First-principles data

Calculations on ordered NaTlAs$_{0.75}$P$_{0.25}$ [P1, no. 1] with r2SCAN yield a density of 5.776 g/cm^3, an average distance from each atom to its closest neighbor of 2.803 Å, an a of 5.641 Å, a b-axis length of 8.324 Å, a length of lattice vector c of 8.639 Å and a mean Tl-site bond distance (CN = 4) of 2.824 Å.
With r2SCAN, we obtain for CaAl$_2$ZrO$_6$ (calcium aluminum zirconium oxide) [R3, no. 146] (remark: doubtful) an average electron effective mass of 2.27 m0.
With MACE-MPA-0 (machine-learned potential), we obtain for Mg2Zn3S5 [Imm2] (-1% uniaxial strain along [010]) a total energy per atom referenced to zero strain of 0.463 meV atom⁻¹ and a σ (uniaxial, tension positive) of -0.698 GPa.
Calculations on silver pyrosilicate (Ag$_6$Si$_2$O$_7$) [P2/c, no. 13] (+3% uniaxial strain along [010]) with mTASK yield a median optical transition energy of 7.411 eV.
Calculations on GaGeKO$_4$ [I$\bar{4}$, no. 82] (-2% uniaxial strain along [110]) with r2SCAN yield a calculated band gap E$_g$ of 2.67 eV.
With MACE-MPA-0 (machine-learned potential), we obtain for EuSe2 [I4/mmm] a formation enthalpy of -1.37 eV/atom.
Calculations on Ti$_4$W$_5$ intermetallic [I4/mmm, no. 139] with MACE-MPA-0 (machine-learned potential) yield a C$_{44}$ of 52.52 GPa, a Poisson's ratio from the Hill-averaged bulk and shear moduli of 0.353, a polycrystalline longitudinal sound velocity of 4.746 km/s, a S-wave velocity of the polycrystalline material of 2.263 km/s and a θ$_D$^el of 298.6 K.
Calculations on W2Co4CuNi [P4/nmm] with r2SCAN yield a density of 13.03 g/cm^3, an average distance from each atom to its closest neighbor of 2.513 Å, an a of 3.665 Å, a length of lattice vector c of 13.77 Å and a mean Co-site bond distance (CN = 12) of 2.540 Å.